Computed values

monoclinic BaAgCuCl5 [#15] by r2SCAN+rVV10 => formation energy -1.5 eV per atom
MnCoSn4 [I4/m] by r²SCAN => magnetisation 0.097 T, spin polarisation at Fermi level 74 %
AcAsO4 [P21/c] by r²SCAN => volume 15 Å³ per atom
cubic NaBa4Re3O12 [#229] by r²SCAN => energy above hull 54 meV/atom, cohesive energy 5.70 eV/atom, density 8.14 g/cm³, formation energy with spin-orbit coupling -2.397 eV/atom